r²SCAN+rVV10 run on CaAu3Ge (space group P4/nmm) finished: rigidity modulus = 24 GPa, modulus of elasticity = 67 GPa
r2SCAN meta-GGA run on TiTa2C3 (space group Immm) finished: rigidity modulus = 230 GPa, modulus of elasticity = 556 GPa